DFT results

r2SCAN with semicore states run on amorphous InGaZnO4, O atom (bonded to 1 In and 2 Ga at 1.86 to 2.33 Å), pristine structure from quench run 8 (remark: such values missed their lab check; a learned potential made the glass) finished: ¹⁷O NMR quadrupolar coupling parameter C_Q = 6.24 MHz